compound & symmetry & case & method & calculated band gap [eV] \\
\hline
Cs2LiAlCl6 & No. 225 & under biaxial strain of +2.25% in the (111) plane, other dimensions fixed & DD-r2SCANH & 7.3 \\
Sn3Te2Se & No. 164 & - & PBEsol & 0.0 \\
MgSnCu3Ag & No. 160 & - & r2SCAN+SOC & 0.0 \\
HfWMo2Se8 & No. 5 & - & SCAN & 0.0 \\
Sc4PS4 & No. 87 & - & PBEsol & 0.0 \\
CsK2RbAu2P2 & No. 6 & biaxially strained by -2% in the (001) plane & PBEsol & 0.8 \\
NaCrTiS4 & No. 8 & external pressure of 2.5 GPa & HSE06 & 1.0 \\
In2SnS & No. 122 & +0.75% uniaxial deformation along [110] & r2SCAN & 0.0 \\